Computed values

trigonal Pt2 S1 Se1 Te2 (No. 156) was studied in SevenNet-0 (machine-learned potential) (remark: doubtful: it includes the strain energy of another functional's geometry), where its energy of mixing from Pt2SSe3 and Pt2STe3 in the P3m1 structure equals 19.66 meV/atom.